Simulation summary

1. PtCo2 [I4/mmm]: r²SCAN ρλ along the worst axis 9.94 ×10⁻¹⁶ Ω m², transport spin polarization 39 %
2. Sr10Ge6F [I-42m]: r²SCAN ρλ along the worst axis 264 ×10⁻¹⁶ Ω m², transport spin polarization -32 %
3. La4CSeS2 [P2/m]: r2SCAN+rVV10 ρλ along the worst axis 33.5 ×10⁻¹⁶ Ω m²
4. SnAg2LaSe4 [P2/m]: r2SCAN+rVV10 ρλ along the worst axis 53.0 ×10⁻¹⁶ Ω m²
5. SnCr4Te8 [R-3m]: r2SCAN+rVV10 ρλ along the worst axis 90.1 ×10⁻¹⁶ Ω m², transport spin polarization -6 %
6. IrCrO4 [Cmmm]: r2SCAN+U ρλ along the worst axis 27.1 ×10⁻¹⁶ Ω m², transport spin polarization -3 %
7. CrInTe2 [P-3m1]: r2SCAN+rVV10 ρλ along the worst axis 67.8 ×10⁻¹⁶ Ω m²
8. PtRh5Y6 [Cmmm]: r²SCAN ρλ along the worst axis 19.1 ×10⁻¹⁶ Ω m²
9. Rh2MoZr3 [P-3m1]: r²SCAN ρλ along the worst axis 20.4 ×10⁻¹⁶ Ω m²
10. ScCo2GaC [Cmcm]: r²SCAN ρλ along the worst axis 17.5 ×10⁻¹⁶ Ω m²
11. Ir2RuLa6Cl3 [C2/m]: r2SCAN+rVV10 ρλ along the worst axis 362 ×10⁻¹⁶ Ω m²
12. Al4Pt4La3 [Immm]: r²SCAN ρλ along the worst axis 30.2 ×10⁻¹⁶ Ω m²
13. MnSbSe [P2_1/c]: r²SCAN ρλ along the worst axis 59.2 ×10⁻¹⁶ Ω m², transport spin polarization 100 %
14. Pd2Rh3Ta3 [Pmmm]: r²SCAN ρλ along the worst axis 17.8 ×10⁻¹⁶ Ω m²
15. Zr6GaN4 [Cmcm]: r²SCAN ρλ along the worst axis 28.6 ×10⁻¹⁶ Ω m²
16. Ga2CuRhLa [P4/nmm]: r²SCAN ρλ along the worst axis 24.7 ×10⁻¹⁶ Ω m²
17. La4ScAg3 [Pmmm]: r²SCAN ρλ along the worst axis 24.6 ×10⁻¹⁶ Ω m², transport spin polarization 1 %
18. ordered Hf0.25Zr0.75Fe2 [R3m]: r²SCAN ρλ along the worst axis 16.0 ×10⁻¹⁶ Ω m², transport spin polarization 1 %
19. BiSc5 [Cmmm]: r²SCAN ρλ along the worst axis 27.5 ×10⁻¹⁶ Ω m², transport spin polarization -5 %
20. Sc4NiCu2Zn [R-3m]: r²SCAN ρλ along the worst axis 12.5 ×10⁻¹⁶ Ω m²
21. GaNi2La6 [Immm]: r²SCAN ρλ along the worst axis 34.5 ×10⁻¹⁶ Ω m²
22. OsMn2BiO8 [Cmmm]: r2SCAN+U ρλ along the worst axis 57.0 ×10⁻¹⁶ Ω m²
23. IrRhLa2B2N2 [P-4m2]: r²SCAN ρλ along the worst axis 27.1 ×10⁻¹⁶ Ω m²
24. Sc6C2PS3 [C2/m]: r²SCAN ρλ along the worst axis 33.8 ×10⁻¹⁶ Ω m²
25. Zr2ScAs2 [P4/mbm]: r²SCAN ρλ along the worst axis 65.2 ×10⁻¹⁶ Ω m²
26. SnPt8Rh2 [C2/m]: r²SCAN ρλ along the worst axis 14.3 ×10⁻¹⁶ Ω m², transport spin polarization 18 %
27. Ti6O7 [P-1]: r2SCAN+U ρλ along the worst axis 218 ×10⁻¹⁶ Ω m²
28. CaLaRu2Ge2 [P4mm]: r²SCAN ρλ along the worst axis 23.8 ×10⁻¹⁶ Ω m²
29. CaTeSe2 [P4/mmm]: r2SCAN+rVV10 ρλ along the worst axis 12.4 ×10⁻¹⁶ Ω m²
30. Fe8Nb3Ti [R3m]: r²SCAN ρλ along the worst axis 17.0 ×10⁻¹⁶ Ω m², transport spin polarization -20 %
31. SnZn2Pd4Ti [P4/mmm]: r²SCAN ρλ along the worst axis 11.0 ×10⁻¹⁶ Ω m²
32. RhW3V4 [Pmmm]: r²SCAN ρλ along the worst axis 11.4 ×10⁻¹⁶ Ω m²